Task: estimate the HSEsol+SOC result for W_V in NbPV [P31m] (1 out of 9).
Answer: DOS within ~0.4 eV of E_F 0.334 states/eV per atom

Q: What does PBEsol+DMFT give for neutral V_Al (site 2 of 3) in Al4MnPt3Y2 [P-4m2] (30-atom host supercell)?
A: The maximum PM-phase persistent d-shell moment is 3.346 μ_B and the highest instantaneous on-site magnetic moment of the d electrons is 3.528 μ_B.